Calculated properties

At the DFT (r2SCAN) level, V4CrRu3 intermetallic (space group #123) (using the V4CrFe3 cell parameters) shows a density of states within about 0.2 eV of the Fermi level of 0.851 states/eV per atom. According to SCAN+rVV10, the scandium bismuth selenide Sc5BiSe4 (space group #71) ((001) plane strained biaxially by +1%) has a density of states within about 0.2 eV of the Fermi level of 0.557 states/eV per atom. At the MGGAC level, the gold manganese fluoride Au2MnF6 (space group #12) shows a density of states within about 0.2 eV of the Fermi level of 0.170 states/eV per atom, a spin polarisation near the Fermi level of 99.85 % and a largest spin moment on one atom of 3.245 μB. At the DFT (LDA) level, Al2SbBi (space group #166) shows a density of states within about 0.2 eV of the Fermi level of 0.535 states/eV per atom and a mean Fermi velocity of 8.084 10⁵ m/s. According to r²SCAN+SOC, the calcium platinum arsenide CaPt2As (space group #122) has a density of states within about 0.2 eV of the Fermi level of 0.388 states/eV per atom. At the DFT (LDA) level, the hafnium tin telluride HfSn2Te6 (space group #12) ([001] axis strained uniaxially by -1.5%) (remark: doubtful) shows a density of states within about 0.2 eV of the Fermi level of 0.552 states/eV per atom. According to rVV10, Sc2C (space group P-3m1) (-1.5% biaxial strain in the (0001) plane) has a density of states within about 0.2 eV of the Fermi level of 0.847 states/eV per atom, a mean Fermi velocity of 2.006 10⁵ m/s, an energy relative to the unstrained cell of 6.252 meV/atom and a mean in-plane stress, positive in tension of -3.817 GPa. At the TASK level, Pt4Al5In (space group Cm) shows a density of states within about 0.2 eV of the Fermi level of 0.155 states/eV per atom. At the DFT (r2SCAN) level, PbGe3C (space group #44) (using the SnGe3C cell parameters) shows a density of states within about 0.2 eV of the Fermi level of 0.192 states/eV per atom. At the BLYP level, the lanthanum cobalt arsenide LaCo6As2 (space group #123) shows a density of states within about 0.2 eV of the Fermi level of 1.036 states/eV per atom, a spin polarisation near the Fermi level of -58.18 % and a largest spin moment on one atom of 2.010 μB. According to DFT (PBEsol), Pd2Au2In3Sn intermetallic (space group #25) has a density of states within about 0.2 eV of the Fermi level of 0.331 states/eV per atom. At the PBEsol+SOC level, TaMo intermetallic (space group #227) (using the WMo cell parameters) shows a density of states within about 0.2 eV of the Fermi level of 0.631 states/eV per atom. According to DFT (PBEsol), Pb5Ge2Sn3 (space group #44) ((010) plane strained biaxially by +1%) has a density of states within about 0.2 eV of the Fermi level of 0.225 states/eV per atom, an energy relative to the unstrained cell of 1.260 meV/atom and a mean in-plane stress, positive in tension of 0.584 GPa. At the MS0 level, Ti5Ni3 intermetallic (space group #123) ((001) plane strained biaxially by +1.2%) shows a density of states within about 0.2 eV of the Fermi level of 0.921 states/eV per atom. At the HISS level, the nickel silicide Ni7Si (space group #187) (remark: doubtful: the cell isn't fully relaxed) shows a density of states within about 0.2 eV of the Fermi level of 0.258 states/eV per atom, a spin polarisation near the Fermi level of -32.86 % and a largest spin moment on one atom of 1.062 μB. According to DFT (LDA), the molybdenum copper telluride MoCu3Te4 (space group #215) has a density of states within about 0.2 eV of the Fermi level of 0.774 states/eV per atom. According to optB86b-vdW, Mg6Pt2Ag intermetallic (space group #164) has a density of states within about 0.2 eV of the Fermi level of 0.355 states/eV per atom. According to hybrid DFT (HSE06), Pb2ZnSnTe4 (space group P2/m) (on the lattice of Pb2CdSnTe4) has a density of states within about 0.2 eV of the Fermi level of 0.052 states/eV per atom. At the optB88-vdW level, Rh4Zn3Sb (space group I4/mmm) shows a density of states within about 0.2 eV of the Fermi level of 0.221 states/eV per atom. According to DFT (PBEsol), HfPdRuGa intermetallic (space group #216) (using the HfPdNiGa cell parameters) has a density of states within about 0.2 eV of the Fermi level of 0.633 states/eV per atom, a mean Fermi velocity of 4.196 10⁵ m/s, an elastic constant C11 of 207.6 GPa, an elastic constant C12 of 245.3 GPa and an elastic constant C44 of 91.38 GPa. According to r²SCAN+rVV10, TaMo2W3Al2 intermetallic (space group #5) ((001) plane strained biaxially by -1.5%) has a density of states within about 0.2 eV of the Fermi level of 0.285 states/eV per atom. According to DFT (r2SCAN), Pd2FeCo intermetallic (space group #44) (using the Mn2FeCo cell parameters) has a density of states within about 0.2 eV of the Fermi level of 0.702 states/eV per atom, a mean Fermi velocity of 3.132 10⁵ m/s, a spin polarisation near the Fermi level of -67.16 %, a largest spin moment on one atom of 3.264 μB and an orbital moment of the most magnetic element of 0.045 μB. According to DFT (PBEsol), ZnGeH6 (space group R-3) has a density of states within about 0.2 eV of the Fermi level of 0.122 states/eV per atom. At the r²SCAN+rVV10 level, TiW2S2Se4 (space group #156) (ε = -3.6% along [11-20], all other strain components zero) shows a density of states within about 0.2 eV of the Fermi level of 0.228 states/eV per atom.